First-principles data

Compound & Symmetry & Case & Theory & Remark & E$_{surf}$ [J/m²] & measured \\
\hline
CuCrS2 & R3m & (11-20) surface, 3.5 Å film & r²SCAN & - & 0.6 & - \\
bcc Fe & No. 229 & (001) slab, thickness t = 18.4 Å & GGA-PBE & - & 2.5 & Fe (Im-3m): mean surface energy 1.95 J/m² (in ultra high vacuum or helium) \\
CuS$_{2}$ & No. 205 & (001) slab, thickness t = 5.7 Å & r2SCAN+D3(BJ) & doubtful: it includes the strain energy of another functional's geometry & 0.5 & - \\
Zn2SeTe & R3m & (11-20) surface, 6.3 Å film & PET-MAD-S 1.6 (machine-learned potential) & - & 0.4 & - \\
TiO$_{2}$ & No. 62 & (001) slab, thickness t = 18.1 Å & Buckingham (force field) & - & 0.7 & TiO2 (rutile, P42/mnm): mean surface energy 2.2 J/m² (anhydrous surface) \\
L12-ordered Fe$_{3}$Pt & - & (111) slab, thickness t = 8.5 Å & GGA-PBE & doubtful: it includes the strain energy of another functional's geometry & 1.8 & - \\
Pb5S4Se & C2/m & (100) surface, 18.5 Å film & PET-MAD-S 1.6 (machine-learned potential) & - & 0.4 & - \\
hexagonal close-packed Ru & - & (10$\bar{1}$0) slab, thickness t = 14.0 Å & PET-OMAD-S (machine-learned potential) & - & 3.2 & - \\
L12 ZrIr$_{3}$ & - & (111) slab, thickness t = 9.2 Å & GGA-PBE & - & 2.4 & - \\
ordered Sn$_{0.5}$Si$_{0.5}$O$_{2}$ & No. 65 & (010) slab, thickness t = 12.9 Å & GGA-PBEsol & - & 1.2 & - \\
ScVGe2Si2 & Amm2 & (010) surface, 5.4 Å film & MACE-MPA-0 (machine-learned potential) & - & 1.3 & - \\
ordered Ga$_{0.5}$Al$_{1.5}$O$_{3}$ & No. 148 & (11$\bar{2}$0) slab, thickness t = 9.8 Å & LDA & doubtful: it includes the strain energy of another functional's geometry & 1.9 & - \\
anti-CdI2-type Ti$_{2}$O & - & (10$\bar{1}$0) slab, thickness t = 7.7 Å & LDA & doubtful: it includes the strain energy of another functional's geometry & 3.0 & - \\
Ag$_{3}$Pd & No. 221 & (111) slab, thickness t = 11.8 Å & AM05 & doubtful: it includes the strain energy of another functional's geometry & 1.0 & - \\
RbKCl2 & P4/mmm & (110) surface, 6.3 Å film & GGA-PBE & doubtful: it includes the strain energy of another functional's geometry & 0.1 & - \\
Sc$_{2}$GaN$_{3}$ & No. 139 & (110) slab, thickness t = 8.8 Å & GGA-PBEsol & - & 1.1 & - \\